Simulation summary

At the optB88-vdW level, InSc2N3 [C2/m, #12] (remark: doubtful: it includes the strain energy of another functional's geometry) shows a formation energy of -1.42 eV/atom. At the PBE+D3(BJ) level, Sn2SSe3 [P3m1, #156] shows a formation energy of -0.41 eV/atom. According to SevenNet-0 (machine-learned potential), Cd2Fe6CN [P4/mmm, #123] has a formation energy of -0.01 eV/atom. At the TPSS level, calcite-type GaBO3 [R-3c, #167] (remark: doubtful: it includes the strain energy of another functional's geometry) shows a formation energy of -2.17 eV/atom. At the vdW-DF-cx level, Nb4AsP3 [C2, #5] (remark: doubtful: it includes the strain energy of another functional's geometry) shows a formation energy of -0.96 eV/atom. At the r2SCAN level, In4NAs2Sb [Pmm2] shows a formation energy of -0.10 eV/atom. According to LDA, WSSe [P-6m2] (remark: doubtful: it includes the strain energy of another functional's geometry) has a formation energy of -0.81 eV/atom. According to PBE+U, Ba2VGaO5 [Ima2] has a formation energy of -2.74 eV/atom.